r²SCAN+rVV10 gives Pb5SnS5Te (P3m1) a lattice parameter along the a axis of 4.129 angstrom and a unit cell dimension c of 22.89 angstrom.

GGA-PBEsol predicts that a (110) slab of WIr3Co2 (thickness: approx. 8 Å, indexing: ordered cell) has a lattice parameter along the a axis of 4.556 angstrom, a b-axis length of 7.029 angstrom, a mean distance to the closest neighbouring atom of 2.494 angstrom and a distance between the outermost atomic planes of 6.550 angstrom.

r²SCAN gives Si4C (C2/m, No. 12) a lattice parameter along the a axis of 6.110 angstrom, a b-axis length of 3.528 angstrom and a unit cell dimension c of 14.95 angstrom.

r²SCAN predicts that Al-site In in PtNi3Al4 (I4/mmm, No. 139) (1 in every 16 substituted) has a lattice parameter along the a axis of 4.129 angstrom, a unit cell dimension c of 11.90 angstrom, an average nearest-neighbor distance at the 14-coordinate dopant site of 2.778 angstrom and a relative change in mean atomic volume of 1.827 %.

r²SCAN gives Al substituting for Fe in FeIr4 (C2/m) (1 in 6) a lattice parameter along the a axis of 8.503 angstrom, a b-axis length of 3.838 angstrom, a unit cell dimension c of 6.017 angstrom, an average nearest-neighbor distance at the 12-coordinate dopant site of 2.707 angstrom and a relative change in mean atomic volume of 0.265 %.

r²SCAN gives Ga-site Tl (4-fold site) in Sr2Rh4ZnGa3 (C222, No. 21) (1 in every 9 substituted) a lattice parameter along the a axis of 6.196 angstrom, a b-axis length of 6.198 angstrom, a unit cell dimension c of 10.02 angstrom, an average nearest-neighbor distance at the 4-coordinate dopant site of 2.709 angstrom and a relative change in mean atomic volume of 1.694 %.

r²SCAN gives Cl substituting for Se in Zn3S2Se (P3m1) (1 in 4) a lattice parameter along the a axis of 3.886 angstrom, a unit cell dimension c of 9.593 angstrom, an average nearest-neighbor distance at the 4-coordinate dopant site of 2.559 angstrom and a relative change in mean atomic volume of 1.637 %.

r²SCAN predicts that Ir3Pt (R-3m, No. 166) has a lattice parameter along the a axis of 2.738 angstrom, a unit cell dimension c of 26.75 angstrom, a calculated density of 22.14 g/cm³, a mean distance to the closest neighbouring atom of 2.701 angstrom and a minimum interatomic distance of 2.689 angstrom.

r²SCAN predicts that Ca2SnSe4 (Cmmm, No. 65) has a lattice parameter along the a axis of 8.485 angstrom, a b-axis length of 11.81 angstrom and a unit cell dimension c of 4.024 angstrom.

HSE predicts that Sc-site Lu in ScAlO3 perovskite (25% Lu substitution) has a lattice parameter along the a axis of 5.246 angstrom, a b-axis length of 7.235 angstrom, a unit cell dimension c of 4.968 angstrom, an average nearest-neighbor distance at the 8-coordinate dopant site of 2.332 angstrom and a relative change in mean atomic volume of 1.942 %.

r²SCAN gives an ultrathin sheet of WReS4 a lattice parameter along the a axis of 6.452 angstrom, a b-axis length of 6.458 angstrom and a distance between the outermost atomic planes of 3.538 angstrom.

r²SCAN predicts that O-site F (next to 1 Rh) in Ba3CaRh2O9 (P-3m1, No. 164) (1 in every 18 substituted) has a lattice parameter along the a axis of 5.816 angstrom, a unit cell dimension c of 7.164 angstrom, a ⟨d_NN⟩ at the dopant site of 2.084 angstrom and a relative change in mean atomic volume of 0.417 %.

r²SCAN gives N-site O (next to 3 Nb and 3 Ta) in HfTaNb4N6 (P-6m2, No. 187) (1 in every 24 substituted) a lattice parameter along the a axis of 2.986 angstrom, a unit cell dimension c of 16.79 angstrom, an average nearest-neighbor distance at the 6-coordinate dopant site of 2.257 angstrom and a relative change in mean atomic volume of 0.200 %.

GGA-PBEsol gives ordered Si0.5Ge0.5 (Amm2, No. 38) (+1.5% biaxial strain in the (10-10) plane) a lattice parameter along the a axis of 13.06 angstrom, a b-axis length of 3.981 angstrom and a unit cell dimension c of 6.745 angstrom.

HSE gives Mg-site P in zinc-blende MgTe (1 in every 16 substituted) a lattice parameter along the a axis of 6.468 angstrom, an average nearest-neighbor distance at the 4-coordinate dopant site of 2.857 angstrom and a relative change in mean atomic volume of 0.202 %.

r²SCAN gives Sc-site Mn in MgSc2Si2 (P4/mbm, No. 127) (1 in every 12 substituted) a lattice parameter along the a axis of 6.870 angstrom, a unit cell dimension c of 3.906 angstrom, an average nearest-neighbor distance at the 6-coordinate dopant site of 2.789 angstrom and a relative change in mean atomic volume of -1.085 %.

GGA-PBEsol predicts that Co-site Cd in B2 CoAl (Pm-3m, No. 221) (1 in every 16 substituted) has a lattice parameter along the a axis of 2.854 angstrom, an average nearest-neighbor distance at the 8-coordinate dopant site of 2.593 angstrom and a relative change in mean atomic volume of 3.421 %.

HSE predicts that RaS2 (C2/c, No. 15) has a lattice parameter along the a axis of 9.498 angstrom, a b-axis length of 4.908 angstrom and a unit cell dimension c of 9.341 angstrom.

HSE gives Se substituting for I (3-fold site) in RbBeI3 (C2/m) (1 in 18) a lattice parameter along the a axis of 13.18 angstrom, a b-axis length of 10.19 angstrom, a unit cell dimension c of 6.145 angstrom, an average nearest-neighbor distance at the 2-coordinate dopant site of 2.199 angstrom and a relative change in mean atomic volume of -0.840 %.

r²SCAN predicts that C-site H (site 1 of 2) in Hf4NbC2N3 (Cm, No. 8) (1 in every 6 substituted) has a lattice parameter along the a axis of 10.16 angstrom, a b-axis length of 4.530 angstrom, a unit cell dimension c of 7.181 angstrom, an average nearest-neighbor distance at the 6-coordinate dopant site of 2.295 angstrom and a relative change in mean atomic volume of -0.606 %.

r²SCAN gives Nb2VSi2 (P4/mbm, No. 127) a lattice parameter along the a axis of 6.506 angstrom and a unit cell dimension c of 3.538 angstrom.

r²SCAN predicts that Sn-site Bi in Sr4HgSn2 (R-3m, No. 166) (1 in every 8 substituted) has a lattice parameter along the a axis of 5.676 angstrom, a unit cell dimension c of 27.82 angstrom, an average nearest-neighbor distance at the 8-coordinate dopant site of 3.522 angstrom and a relative change in mean atomic volume of -0.158 %.

r²SCAN predicts that Sr2Zn4Ga3Ge (C222, No. 21) has a lattice parameter along the a axis of 6.115 angstrom, a b-axis length of 6.122 angstrom and a unit cell dimension c of 10.80 angstrom.

r²SCAN+D3(BJ) gives ordered Hf0.5Zr0.5S2 (C2/m, No. 12) a lattice parameter along the a axis of 13.32 angstrom, a b-axis length of 3.651 angstrom, a unit cell dimension c of 12.64 angstrom, a calculated density of 4.885 g/cm³, a mean distance to the closest neighbouring atom of 2.546 angstrom and a cell angle beta (conventional cell) of 118.3 deg.